| compound | space group | functional | magnetic moment [Bohr magnetons per atom] |
|---|---|---|---|
| ZnMgSi | No. 216 | HSE06 | 0.00 |
| NbSnSe2 | No. 194 | r2SCAN | 0.00 |